DFT results

Task: estimate the optB88-vdW result for hexagonal TiMoCN (P-6) (remark: doubtful: it includes the strain energy of another functional's geometry).
Answer: ΔHf -0.63 eV per atom

Task: estimate the MACE-MPA-0 (machine-learned potential) result for Y6PdPtAg4 (I4/mmm).
Answer: ΔHf -0.59 eV per atom

Q: What does HSE06 give for orthorhombic intermetallic Rh2Ni3 (Immm) (remark: doubtful: the cell isn't fully relaxed)?
A: The ΔHf is -0.09 eV per atom.

Q: What does r2SCAN give for L21 Zr2TiAl (remark: doubtful)?
A: The ΔHf is -0.25 eV per atom.

Task: estimate the rVV10 result for monoclinic Hf3S2Se3Te (Cm).
Answer: ΔHf -1.14 eV per atom

Q: What does r2SCAN+SOC give for KAgRbIrH6 (F-43m)?
A: The ΔHf is -0.13 eV per atom.

Q: What does RPA@PBEsol give for cubic intermetallic Cu3Ga (Fm-3m) (remark: doubtful: it includes the strain energy of another functional's geometry)?
A: The ΔHf is -0.12 eV per atom.

Q: What does r2SCAN+SOC give for monoclinic intermetallic Ti3TaAl4 (C2) (remark: doubtful: it includes the strain energy of another functional's geometry)?
A: The ΔHf is -0.33 eV per atom.

Task: estimate the HSE06 result for hexagonal titanium magnesium nitride (Ti3MgN2) (P63/mmc).
Answer: ΔHf -1.28 eV per atom

Q: What does PET-OMAD-S (machine-learned potential) give for HfNbMo2 (P4/mmm)?
A: The ΔHf is -0.05 eV per atom.

Q: What does r2SCAN give for hexagonal intermetallic YAgGa (P63/mmc)?
A: The ΔHf is -0.55 eV per atom.

Task: estimate the r2SCAN result for tetragonal HfSb2 (hafnium diantimonide) (I4/mcm).
Answer: ΔHf -0.46 eV per atom

Q: What does LDA give for hexagonal zirconium rhodium gallium germanide (Zr3RhGa3Ge2) (P-62m) (remark: doubtful: it includes the strain energy of another functional's geometry)?
A: The ΔHf is -0.70 eV per atom.

Q: What does SOGGA give for trigonal Ce2O2Te (cerium oxytelluride) (P-3m1)?
A: The ΔHf is -2.74 eV per atom.

Q: What does r2SCAN give for CsNa2BN2 (I4/mmm)?
A: The ΔHf is -0.68 eV per atom.

Task: estimate the r2SCAN-L result for rhombohedral CdScAsS (R3m).
Answer: ΔHf -0.95 eV per atom

Task: estimate the WC result for rhombohedral ordered MgIn1.5Al0.5O4 (R-3m) (remark: doubtful: it includes the strain energy of another functional's geometry).
Answer: ΔHf -2.17 eV per atom

Q: What does HSE06 give for rhombohedral ordered AlP0.4Sb0.6 (R3m)?
A: The ΔHf is -0.38 eV per atom.

Q: What does r2SCAN+SOC give for BaAgZnGa2 (I-4m2)?
A: The ΔHf is -0.35 eV per atom.

Q: What does vdW-DF-C09 give for tetragonal intermetallic WCu4 (I4/m) (remark: doubtful: it includes the strain energy of another functional's geometry)?
A: The ΔHf is 0.38 eV per atom.

Q: What does HSE06 give for tetragonal HfGeO4 (hafnium germanate) (I41/amd)?
A: The ΔHf is -2.76 eV per atom.

Task: estimate the PBEsol result for trigonal NbSnSSe3 (P3m1) (remark: doubtful: it includes the strain energy of another functional's geometry).
Answer: ΔHf -0.44 eV per atom

Task: estimate the PBEsol+D3(BJ) result for tetragonal sodium lithium telluride (NaLiTe) (P4/nmm).
Answer: ΔHf -1.04 eV per atom

Q: What does r2SCAN+D3(BJ) give for orthorhombic Ag2SbOF5 (Imm2) (remark: doubtful: it includes the strain energy of another functional's geometry)?
A: The ΔHf is -1.70 eV per atom.

Task: estimate the SevenNet-l3i5 (machine-learned potential) result for orthorhombic barium calcium cadmium selenide (BaCaCdSe3) (Cmcm).
Answer: ΔHf -1.54 eV per atom

Q: What does HSE06 give for Hf2TiS3 (P-62c)?
A: The ΔHf is -1.65 eV per atom.

Task: estimate the HSE06 result for tetragonal intermetallic Au4Sn3 (I4/mmm).
Answer: ΔHf 0.00 eV per atom

Q: What does HSE06 give for K2HgBr3Cl (Cm)?
A: The ΔHf is -1.39 eV per atom.

Task: estimate the r2SCAN+D3(BJ) result for monoclinic ordered PtTe0.75S0.25Se (Cm).
Answer: ΔHf -0.42 eV per atom

Q: What does LDA give for CoCuSn4 (P4/mmm)?
A: The ΔHf is -0.09 eV per atom.

Q: What does LDA give for monoclinic tin titanium telluride (Sn2TiTe6) (C2/m) (remark: doubtful: it includes the strain energy of another functional's geometry)?
A: The ΔHf is -0.23 eV per atom.

Q: What does PET-OMat-S (machine-learned potential) give for tetragonal intermetallic Ti4PtAg (P4/mmm)?
A: The ΔHf is -0.37 eV per atom.